Within DFT-r2SCAN, TaRhPt intermetallic in Imm2, No. 44 is found to have a reflectivity at 450 nm of 54 %, a reflectivity at 550 nm of 51 %, a reflectivity at 633 nm of 52 % and a reflectivity at 650 nm of 52 %.

CaLaIrPd intermetallic in F$\bar{4}$3m, No. 216 was studied in DFT-r2SCAN, where its reflectivity at 450 nm equals 49 %, its reflectivity at 550 nm equals 53 %, its reflectivity at 633 nm equals 57 % and its reflectivity at 650 nm equals 57 %.

Within DFT-r2SCAN, La2PtCu3Ga4 in P-4m2 is found to have a reflectivity at 450 nm of 50 %, a reflectivity at 550 nm of 56 %, a reflectivity at 633 nm of 62 % and a reflectivity at 650 nm of 62 %.

Within DFT-r2SCAN, Zr$_2$Ta$_3$Ir intermetallic in P6$_3$/mmc, No. 194 is found to have a reflectivity at 450 nm of 52 %, a reflectivity at 550 nm of 60 %, a reflectivity at 633 nm of 62 % and a reflectivity at 650 nm of 63 %.

Within DFT-r2SCAN, La$_2$YAu$_2$Zn$_2$Si$_4$ in Immm, No. 71 is found to have a reflectivity at 450 nm of 48 %, a reflectivity at 550 nm of 46 %, a reflectivity at 633 nm of 47 % and a reflectivity at 650 nm of 47 %.

Within DFT-r2SCAN, Pd$_3$Ag intermetallic in Imm2, No. 44 is found to have a reflectivity at 450 nm of 57 %, a reflectivity at 550 nm of 60 %, a reflectivity at 633 nm of 63 % and a reflectivity at 650 nm of 64 %.

Sc$_2$HfIr$_9$ intermetallic in P4/mmm, No. 123 was studied in DFT-r2SCAN, where its reflectivity at 450 nm equals 42 %, its reflectivity at 550 nm equals 61 %, its reflectivity at 633 nm equals 63 % and its reflectivity at 650 nm equals 62 %.

Within r2SCAN+U, Np2AmO6 in P-3m1 is found to have a reflectivity at 450 nm of 15 %, a reflectivity at 550 nm of 16 %, a reflectivity at 633 nm of 18 % and a reflectivity at 650 nm of 19 %.

Within DFT-r2SCAN, BaPd$_2$Ga$_5$ intermetallic in Immm, No. 71 is found to have a reflectivity at 450 nm of 59 %, a reflectivity at 550 nm of 66 %, a reflectivity at 633 nm of 67 % and a reflectivity at 650 nm of 66 %.

tantalum molybdenum boride (Ta$_3$Mo$_3$B$_4$) in Amm2, No. 38 was studied in DFT-r2SCAN, where its reflectivity at 450 nm equals 54 %, its reflectivity at 550 nm equals 51 %, its reflectivity at 633 nm equals 53 % and its reflectivity at 650 nm equals 54 %.

Within DFT-r2SCAN, Sc2NiZnC in P4/mmm is found to have a reflectivity at 450 nm of 47 %, a reflectivity at 550 nm of 49 %, a reflectivity at 633 nm of 44 % and a reflectivity at 650 nm of 43 %.

calcium palladium germanide (CaPd$_2$Ge$_2$) in I4/mmm, No. 139 was studied in DFT-r2SCAN, where its reflectivity at 450 nm equals 35 %, its reflectivity at 550 nm equals 54 %, its reflectivity at 633 nm equals 57 % and its reflectivity at 650 nm equals 57 %.

Within DFT-r2SCAN, Sr2CaCu9 in R-3m is found to have a reflectivity at 450 nm of 55 %, a reflectivity at 550 nm of 58 %, a reflectivity at 633 nm of 67 % and a reflectivity at 650 nm of 70 %.

Within DFT-r2SCAN, Sr$_2$CuAu$_2$ intermetallic in C2/m, No. 12 is found to have a reflectivity at 450 nm of 43 %, a reflectivity at 550 nm of 51 %, a reflectivity at 633 nm of 56 % and a reflectivity at 650 nm of 57 %.

Within DFT-r2SCAN, MoZn$_3$ intermetallic in Cmmm, No. 65 is found to have a reflectivity at 450 nm of 51 %, a reflectivity at 550 nm of 50 %, a reflectivity at 633 nm of 52 % and a reflectivity at 650 nm of 52 %.

Within DFT-r2SCAN, LaPdAuSn intermetallic in P$\bar{6}$m2, No. 187 is found to have a reflectivity at 450 nm of 35 %, a reflectivity at 550 nm of 45 %, a reflectivity at 633 nm of 44 % and a reflectivity at 650 nm of 46 %.

Within DFT-r2SCAN, Mg$_4$IrCu$_2$ intermetallic in R$\bar{3}$m, No. 166 is found to have a reflectivity at 450 nm of 66 %, a reflectivity at 550 nm of 64 %, a reflectivity at 633 nm of 56 % and a reflectivity at 650 nm of 56 %.

Within DFT-r2SCAN, bismuth palladium rhodium oxide (Bi$_2$Pd$_3$RhO$_8$) in P$\bar{1}$, No. 2 is found to have a reflectivity at 450 nm of 29 %, a reflectivity at 550 nm of 28 %, a reflectivity at 633 nm of 28 % and a reflectivity at 650 nm of 28 %.

Within DFT-r2SCAN, scandium titanium aluminum nitride (Sc$_2$TiAlN) in P4/mmm, No. 123 is found to have a reflectivity at 450 nm of 56 %, a reflectivity at 550 nm of 52 %, a reflectivity at 633 nm of 48 % and a reflectivity at 650 nm of 48 %.

Within DFT-r2SCAN, barium palladium indium germanide (BaPdInGe$_2$) in I4mm, No. 107 is found to have a reflectivity at 450 nm of 45 %, a reflectivity at 550 nm of 55 %, a reflectivity at 633 nm of 60 % and a reflectivity at 650 nm of 61 %.

Within DFT-r2SCAN, BaY$_2$AgAu$_2$In$_3$ in Amm2, No. 38 is found to have a reflectivity at 450 nm of 56 %, a reflectivity at 550 nm of 55 %, a reflectivity at 633 nm of 58 % and a reflectivity at 650 nm of 59 %.

YAgTe2 in Amm2 was studied in r2SCAN+rVV10, where its reflectivity at 450 nm equals 33 %, its reflectivity at 550 nm equals 36 %, its reflectivity at 633 nm equals 36 % and its reflectivity at 650 nm equals 36 %.

Within DFT-r2SCAN, hafnium rhodium oxide (Hf$_8$Rh$_2$O) in C2/m, No. 12 is found to have a reflectivity at 450 nm of 49 %, a reflectivity at 550 nm of 54 %, a reflectivity at 633 nm of 55 % and a reflectivity at 650 nm of 56 %.

terbium cobalt carbide (TbCoC$_2$) in Amm2, No. 38 was studied in DFT-r2SCAN, where its reflectivity at 450 nm equals 40 %, its reflectivity at 550 nm equals 34 %, its reflectivity at 633 nm equals 35 % and its reflectivity at 650 nm equals 37 %.